PBEsol gives ScAl intermetallic (I-4m2) (remark: the magnetic order is undecided) a highest magnetic moment on any atom of 0.34 Bohr magnetons, a Js of 0.00 T, an absolute spin polarisation at the Fermi level of 0.00 % and an energy advantage of parallel spin alignment over the best alternative arrangement of -2 meV per magnetic atom.

r2SCAN gives FePd₃In intermetallic (Cmmm) (remark: the magnetic order is undecided) a highest magnetic moment on any atom of 3.44 Bohr magnetons, a Js of 0.57 T, an absolute spin polarisation at the Fermi level of 39 % and an energy advantage of parallel spin alignment over the best alternative arrangement of 4 meV per magnetic atom.